{"formula": "Se–Cl bond scission on electron attachment to gas-phase SeCl giving Se⁻ and neutral Cl", "xc": "r2SCAN-D4//ωB97X-D3(BJ)", "remark": "not checked against measurements", "minimum energy thermochemically required for the reaction at 0 K [eV]": 0.79}
{"formula": "dissociative electron attachment to gas-phase Mo(O)HCl yielding H⁻ and MoOCl", "xc": "B2GP-PLYP-D3(BJ)//ωB97X-D3(BJ)", "remark": "not checked against measurements", "minimum energy thermochemically required for the reaction at 0 K [eV]": 2.37}
{"formula": "Ir–S bond scission on electron attachment to gas-phase IrS giving Ir⁻ and neutral S", "xc": "r2SCAN-D4//ωB97X-D3(BJ)", "remark": "not checked against measurements", "minimum energy thermochemically required for the reaction at 0 K [eV]": 3.03}
{"formula": "the gas-phase dissociative electron attachment e⁻ + AcOtBu → OtBu⁻ + CH3CO", "case": "parent molecule: tert-butyl acetate", "xc": "r2SCAN-D4//ωB97X-D3(BJ)", "remark": "not checked against measurements", "minimum energy thermochemically required for the reaction at 0 K [eV]": 2.28}
{"formula": "gas-phase EI fragmentation pathway SbO(OH)2 + e⁻ → [SbO(OH)]⁺ + OH + 2e⁻", "xc": "CCSD(T)//ωB97X-D3(BJ)", "remark": "not checked against measurements", "minimum energy thermochemically required for the reaction at 0 K [eV]": 11.67}
{"formula": "the gas-phase dissociative ionization e⁻ + BiCl2 → BiCl⁺ + Cl + 2 e⁻", "xc": "B2GP-PLYP-D3(BJ)//ωB97X-D3(BJ)", "remark": "not checked against measurements", "minimum energy thermochemically required for the reaction at 0 K [eV]": 10.86}
{"formula": "electron-induced breakup of a free C2H3Cl molecule into structurally rearranged CHClCH⁺, a neutral hydrogen atom and 2 outgoing electrons", "case": "parent molecule: chloroethylene", "xc": "ωB97M-V//ωB97X-D3(BJ)", "minimum energy thermochemically required for the reaction at 0 K [eV]": 12.64}
{"formula": "electron-induced loss of a singly charged iodine cation from gas-phase RuI3 leaving neutral RuI2 and 2 free electrons", "xc": "ωB97M-V//ωB97X-D3(BJ)", "remark": "not checked against measurements; includes a large, rough spin-orbit shift", "minimum energy thermochemically required for the reaction at 0 K [eV]": 11.68}
{"formula": "gas-phase dissociative ionization e⁻ + TiF3(NMe2) → TiF3 + NMe2⁺ + 2 e⁻", "xc": "PBE0-D3(BJ)//ωB97X-D3(BJ)", "remark": "not checked against measurements; a ground state's spin is unsure; the ion is taken intact, though it has a lower isomer", "minimum energy thermochemically required for the reaction at 0 K [eV]": 11.76}
{"formula": "gas-phase dissociative electron attachment e⁻ + Nb(NtBu)F2 → NbF2 + NtBu⁻", "xc": "B2GP-PLYP-D3(BJ)//ωB97X-D3(BJ)", "remark": "not checked against measurements", "minimum energy thermochemically required for the reaction at 0 K [eV]": 5.24}
{"formula": "electron-induced dipolar dissociation of gaseous RhClBr2 into Br⁻ and RhClBr⁺", "xc": "PBE0-D3(BJ)//ωB97X-D3(BJ)", "remark": "not checked against measurements; a ground state's spin is unsure", "minimum energy thermochemically required for the reaction at 0 K [eV]": 8.21}
{"formula": "the gas-phase dissociative ionization e⁻ + OsI4 → OsI3⁺ + I + 2 e⁻", "xc": "r2SCAN-D4//ωB97X-D3(BJ)", "remark": "not checked against measurements", "minimum energy thermochemically required for the reaction at 0 K [eV]": 10.05}
{"formula": "the gas-phase dissociative ionization e⁻ + HfF2Cl → HfF2⁺ + Cl + 2 e⁻", "xc": "PBE0-D3(BJ)//ωB97X-D3(BJ)", "remark": "not checked against measurements", "minimum energy thermochemically required for the reaction at 0 K [eV]": 12.76}
{"formula": "dissociative electron attachment to gas-phase RuBr2 yielding Br⁻ and RuBr", "xc": "B2GP-PLYP-D3(BJ)//ωB97X-D3(BJ)", "remark": "not checked against measurements", "minimum energy thermochemically required for the reaction at 0 K [eV]": 0.07}
{"formula": "gas-phase dissociative electron attachment e⁻ + AlH2(OtBu) → AlH(OtBu)⁻ + H", "xc": "r2SCAN-D4//ωB97X-D3(BJ)", "remark": "not checked against measurements", "minimum energy thermochemically required for the reaction at 0 K [eV]": 2.41}
{"formula": "gas-phase dipolar dissociation e⁻ + ClNO2 → ClNO⁺ (ion–neutral complex) + O⁻ + e⁻", "xc": "ωB97M-V//ωB97X-D3(BJ)", "remark": "not checked against measurements", "minimum energy thermochemically required for the reaction at 0 K [eV]": 12.08}
{"formula": "the gas-phase ion-pair formation e⁻ + FeI2(CO)2 → FeI2(CO)⁻ + CO⁺ + e⁻", "xc": "ωB97M-V//ωB97X-D3(BJ)", "remark": "not checked against measurements; a ground state's spin is unsure", "minimum energy thermochemically required for the reaction at 0 K [eV]": 12.02}
{"formula": "the gas-phase ion-pair formation e⁻ + SnH2I → SnHI⁺ + H⁻ + e⁻", "xc": "ωB97M-V//ωB97X-D3(BJ)", "remark": "not checked against measurements", "minimum energy thermochemically required for the reaction at 0 K [eV]": 9.57}
{"formula": "gas-phase dissociative ionization e⁻ + Hacac → CH3CCHC(O)CH3⁺ + OH + 2 e⁻", "case": "parent molecule: acetylacetone (enol)", "xc": "ωB97M-V//ωB97X-D3(BJ)", "minimum energy thermochemically required for the reaction at 0 K [eV]": 12.55}
{"formula": "gas-phase dissociative electron attachment e⁻ + TiCl(OMe) → TiCl + OCH3⁻", "xc": "PBE0-D3(BJ)//ωB97X-D3(BJ)", "remark": "not checked against measurements", "minimum energy thermochemically required for the reaction at 0 K [eV]": 3.25}
{"formula": "the gas-phase dissociative ionization e⁻ + GaBr3(NHMe2) → GaBr2(NHMe2) + Br⁺ + 2 e⁻", "xc": "PBE0-D3(BJ)//ωB97X-D3(BJ)", "remark": "not checked against measurements", "minimum energy thermochemically required for the reaction at 0 K [eV]": 15.59}
{"formula": "gas-phase ion-pair formation e⁻ + MeCp → C6H6⁺ (SMILES CC1=CC=C[C]1) + H⁻ + e⁻", "case": "parent molecule: methylcyclopentadienyl radical", "xc": "PBE0-D3(BJ)//ωB97X-D3(BJ)", "remark": "not checked against measurements; a ground state's spin is unsure", "minimum energy thermochemically required for the reaction at 0 K [eV]": 12.20}
{"formula": "gas-phase dissociative electron attachment e⁻ + SbMe2(NCO) → SbMe2⁻ + NCO", "xc": "B2GP-PLYP-D3(BJ)//ωB97X-D3(BJ)", "remark": "not checked against measurements", "minimum energy thermochemically required for the reaction at 0 K [eV]": 2.84}
{"formula": "electron-induced loss of a singly charged fluorine cation from gas-phase MoF4(OH) leaving neutral MoF3(OH) and 2 free electrons", "xc": "B2GP-PLYP-D3(BJ)//ωB97X-D3(BJ)", "remark": "not checked against measurements", "minimum energy thermochemically required for the reaction at 0 K [eV]": 21.70}